Compound	Space group	Case	Functional	Remark	Result
3C-SiC	-	substitutional W impurity at the C site, q = +4, off-site relaxation to a geometry resembling W_i + neighboring vacancy	PBEsol (partly with r2SCAN force constants) + T-matrix	not checked against measurements; the defect's scattering is probably a little low; a charged defect's resonance can depend on the cell's size	lowest resonant phonon-scattering frequency (sharp or broad, from the scattering phase shifts) 2.6 THz
a-Ga-Zn-O (cation ratio Ga:Zn = 5:1)	-	O atom (bonded to 3 Ga; 2.49 Å from the defect) at an O vacancy holding two H (charge 0; as two H on metals; the missing O was bonded to 3 Ga; nearest metals Ga at 1.7 Å, Ga at 1.9 Å, Ga at 2.0 Å, Ga at 3.2 Å and Zn at 3.2 Å)	LAK on r2SCAN geometries	such values missed their lab check; a learned potential made the glass; includes a lasting rearrangement of the glass	quadrupole coupling C_Q of ¹⁷O 5.20 MHz
hydrogen interstitial (H_i) in amorphous In-Ga oxide with In:Ga = 1:2	-	site average	HISS + transition-state theory with r2SCAN prefactors	a learned potential made the glass; not checked against measurements; leaves out hops that are too fast for the theory, which lowers the mean	log10 of the lowest-barrier hop's rate per second (charge +1, the proton moves to another O, at 250 °C) 5.4; log10 of the lowest-barrier hop's rate per second (charge +1, the proton moves to another O, at 400 °C) 7.0
reaction Al(N(CH3)2)2(EtCp)* → Al(N(CH3)2)(EtCp)* + N(CH3)2* on Al/Ru-terminated RuAl(110)	-	-	optB88-vdW//rev-vdW-DF2	the same calculation in rev-vdW-DF2 missed its lab check; an adsorbate's ring lies on the surface, and has nearly left its metal	activation barrier from the adsorbed reactant 1.27 eV
β-Ga2O3	-	Zr-Ca pair (Zr_Ga–Ca_Ga), charge +1, spin 1/2, on the Ga site with 6 O at a mean 2.00 Å and the Ga site with 6 O at a mean 2.00 Å, about C1 symmetry, nucleus: Zr with 6 O at 1.96 to 2.18 Å, part of the defect, 5.15 Å from the atom with the most spin	DD-PBE0 on HSE06 geometries	the isotropic part is numerically unsure by about 3 MHz; the isotropic part lacks core polarization	isotropic ⁹¹Zr hyperfine coupling a -0.03 MHz
corundum (Al2O3)	-	Ge-Cl pair (Ge_Al–Cl_O), energetically preferred configuration in each charge state	HSE06 hybrid DFT	not checked against measurements	change in formation energy at a hydrostatic volume change of -1.5% (charge -2, Fermi level at the valence band top) 746 meV; change in formation energy at a hydrostatic volume change of +1.5% (charge -2, Fermi level at the valence band top) -744 meV; change in formation energy at -2% biaxial strain in the (001) plane (charge -2, Fermi level at the valence band top) 1524 meV; change in formation energy at +2% biaxial strain in the (001) plane (charge -2, Fermi level at the valence band top) -1976 meV; change in formation energy at -1% strain under uniaxial stress along [100] in the most favourable orientation (charge -2, Fermi level at the valence band top) 208 meV; change in formation energy at +1% strain under uniaxial stress along [100] in the most favourable orientation (charge -2, Fermi level at the valence band top) -389 meV
2H-MoTe2	P63/mmc	substitutional Ni impurity at the Mo site	DD-RSH-CAM	this charge state isn't settled	distance from the Ni atom to its nearest neighbour, Te (charge +1) 2.67 Å; displacement of the Ni atom from the lattice site (charge +1) 0.05 Å; distance from the Ni atom to its nearest neighbour, Te (charge 0) 2.68 Å; displacement of the Ni atom from the lattice site (charge 0) 0.01 Å; distance from the Ni atom to its nearest neighbour, Te (charge -1) 2.66 Å; displacement of the Ni atom from the lattice site (charge -1) 0.06 Å
In vacancy close to the interface between Al2O3 and the In-terminated InP(001) surface	-	6.5 Å deep in InP, measured from interface 1 (upper cation-terminated (001) face of InP against Al2O3), 4 P neighbours	r2SCAN meta-GGA	one site in one model; the defect moves or rebonds away from this site; not converged with the cell's size; the same calculation in HSE06 missed its lab check	transition level above valence band of InP (+1/-3) 0.88 eV
silanol-terminated SiO2 (α-cristobalite, (101) face) with 4.9 single ≡Si–OH sites per nm²	-	C atom (in C8H19HfN2O2; bonded to 2 O and C) of the adsorbed product of the step O-Hf(NEtMe)3* + AcOH → O-Hf(NEtMe)2(OAc)* + HNEtMe (earlier: Hf(NEtMe)4 binds at O-H and loses NEtMe as HNEtMe), coverage 0.61 × 10¹⁴ cm⁻²	r2SCAN ΔSCF on r2SCAN+rVV10 geometries	not checked against measurements; the product may have lower forms; less sure, as electrons probably drifted into a level that the hole pulls down	core-level C 1s binding-energy shift (relative to C bonded to 2 O and C in gaseous AcOH) -1.25 eV; final-state (screening) part of the C 1s shift (relative to C bonded to 2 O and C in gaseous AcOH) -1.86 eV
monoclinic HfO2	P21/c	La-In pair (La_Hf–In_Hf), charge -1, spin 1/2, about C1 symmetry, nucleus: Hf with 7 O at 2.01 to 2.34 Å, 2.17 Å from the atom with the most spin	PBEsol on HSE06 geometries	this charge is never the stable one; the isotropic part lacks core polarization	isotropic ¹⁷⁷Hf hyperfine coupling a -17.2 MHz; axial ¹⁷⁷Hf hyperfine coupling b (A∥ = a + 2b) -0.71 MHz
tetragonal SrTiO3(001) exposing a bare TiO2 surface plane	-	etch step *TiCl + HCl(g) → *TiCl-Cl + H (on 1 O) (HCl splitting its H-Cl bond; once the site has reacted with 1 HCl), 1.21 nm² surface cell	r2SCAN+rVV10	the saddle covers only a later part of the step; the saddle may be that of another motion	Ti-Cl distance at the transition state (a bond that the reaction forms) 2.73 Å; Cl-H distance at the transition state (a bond that the reaction breaks) 1.28 Å; lower bound on the transition state's imaginary frequency 148 cm-1
gallium on the hafnium site near the interface of a-HfO2 on a-InGa3Zn2O8	-	7-coordinated site (all O) in amorphous HfO2, 6.1 Å away from interface 1	HSE06 hybrid DFT	one site in one model; includes a wider rearrangement of the stack; involves a charge at which the stack's own anions bond to each other; this method missed its lab check	transition level above valence band of amorphous HfO2 (+1/-1) 1.28 eV; transition level below conduction band of amorphous HfO2 (+1/-1) 4.27 eV
pristine Ir(111)	-	ordered monolayer of C6H6O (R-OH → RO* + ½ H2, R = phenyl), surface density 3.93 molecules per nm², 2 in each cell	r2SCAN+rVV10 on rev-vdW-DF2 geometries	this kind of calculation missed its lab check; such changes were mostly too negative; a ring has leant over, and binds through its carbons	change in work function on coating -1.21 eV
SiCl3OC(CH3)(CHC(CH3)(O)) adsorbed on Ni/Si-terminated NiSi(010) (axes b < a < c)	-	-	r2SCAN+rVV10//rev-vdW-DF2	the same calculation in rev-vdW-DF2 missed its lab check on binding energies; a lower, chelated state may have been missed	harmonic free energy of adsorption at 10 Pa (200 °C) -1.30 eV; harmonic free energy of adsorption at 10 Pa (300 °C) -0.97 eV; harmonic free energy of adsorption at 10 Pa (400 °C) -0.65 eV
reactant-side complex (gas-phase protolysis, Ga(C2H5)(NH2)2 + NH3 → Ga(NH2)3 + C2H6)	-	in the singlet electronic state	ωB97X-D3(BJ)	-	H-C distance (bond that the reaction forms) 3.28 Å; H-C Mayer bond order (bond that the reaction forms) 0.00
HfZrO4	Pc	N-Al pair (N_O–Al_Hf), polar orthorhombic phase, Hf and Zr in alternate (001) planes, charge -1, spin 1/2, on the O site with 2 Hf and 1 Zr at a mean 2.11 Å, about C1 symmetry, nucleus: Hf with 6 O at 2.02 to 2.32 Å and 1 N at 2.23 Å, 2.23 Å from the atom with the most spin	HSE06 hybrid DFT	this charge is never the stable one	net spin on the atom (in its Voronoi cell) -0.006 electrons; net s spin on the atom (in its PAW sphere) -0.001 electrons; net d spin on the atom (in its PAW sphere) -0.008 electrons
interstitial H near the SiO2/Si(001) interface under 1.5% biaxial tensile strain	-	z = 1.2 Å into a-SiO2 (z = 0 at interface 1), nearest bonded atoms 1 Si at q = +1 and 1 H at q = -1	HSE06 hybrid DFT	one site in one model	net spin moment (charge state +1) 0.00 μB; length of the H atom's shortest bond, to Si (charge state +1) 1.466 Å; intrinsic atomic orbital (IAO) charge of the H atom (charge state +1) -0.11 e
diamond cubic Si	Fd-3m	Pt on Si's site next to interstitial Na, charge 0, spin 1/2, about C1 symmetry, nucleus: Si with 4 Si at 2.33 to 2.36 Å, 3.96 Å from the atom with the most spin	HSE06 hybrid DFT	the ground state is unsure; the isotropic part lacks core polarization	principal ²⁹Si hyperfine value (smallest in size) -16.0 MHz; principal ²⁹Si hyperfine value (middle in size) -17.2 MHz; principal ²⁹Si hyperfine value (largest in size) -27.8 MHz
β-Si3N4	P63/m	Mg-Ge pair (Mg_Si–Ge_Si), charge -1, spin 1/2, about Cs symmetry, nucleus: Ge with 4 N at 1.81 to 1.82 Å, part of the defect, 1.82 Å from the atom with the most spin	r2SCAN on HSE06 geometries	the isotropic part lacks core polarization	isotropic ⁷³Ge hyperfine coupling a 14.2 MHz; axial ⁷³Ge hyperfine coupling b (A∥ = a + 2b) 0.56 MHz
reactant complex of the gas-phase ligand exchange Cu(iPr-amd) + SiH2Cl2 → CuH + SiHCl2N(C(CH3)(NCH(CH3)2))(CH(CH3)2)	-	singlet; iPr-amd: N,N'-diisopropylacetamidinate	ωB97X-D3(BJ)	-	Si-N distance (bond that the reaction forms) 1.92 Å; Si-N Mayer bond order (bond that the reaction forms) 0.73
near-interface C_O plus H in an a-Al2O3/a-InGa3Zn2O8 stack	-	1.8 Å deep in a-InGa3Zn2O8, measured from interface 1	TASK	one site in one model; a metastable level in HSE06; the glass itself may hold the carrier; includes a wider rearrangement of the stack; the same calculation in HSE06 missed its lab check	transition level above valence band of amorphous InGa3Zn2O8 (0/-1) 1.95 eV
Si2H6(ads) → SiH3SiH2(ads) + H(ads) on Si-terminated PtSi(011), axes b < a < c, at an F precoverage of 5.1 nm⁻²	-	surface cell area 1.58 nm²	harmonic transition-state theory on RPBE//rev-vdW-DF2	any barrier to entering the layer is left out	log10 of the reaction probability per collision from the gas (300 °C, if the layer doesn't block it) -12.1
bare wurtzite ZnO(10-10) surface	-	surface O atom (bonded to H and 3 Zn; level with the adsorbate-free surface's top heavy atom) beside reacted H2S (split into SH (on Zn) and H (on O)), coverage 0.75 × 10¹⁴ cm⁻²	r2SCAN+rVV10	other products may be lower	bond length O-H 0.96 Å; shortest bond length O-Zn 2.02 Å; longest bond length O-Zn 2.09 Å
NbAl3	I4/mmm	Cu migration by the vacancy mechanism, on Al's site, paired with a vacancy of Al	PBEsol on r2SCAN geometries	the same calculation in r2SCAN missed its lab check	activation energy of diffusion at a fixed vacancy concentration 1.67 eV